First-principles data

Al/Al(111), single adatom at a B-type step with alternating Al and Zn edge atoms by transition-state theory on PBEsol with r2SCAN+rVV10's prefactor (remark: the same calculation in r2SCAN+rVV10 missed its lab check on barriers; the adatom is metastable, as it's lower once it enters or rearranges the surface; the added element's arrangement is assumed; only a scale, as the barrier is under 3 kT) → Γ_hop per path for step descent at 400 °C 1.9e+11 s⁻¹